First-principles data

W<sub>3.75</sub>Nb<sub>1.25</sub>Si<sub>3</sub> (I4/mcm), disordered solid solution / r²SCAN / mixing energy: -10.8 meV/atom / interaction parameter: -0.093 eV per shared site / density: 12.6 g/cm³ / volume above Vegard's law: -0.2 %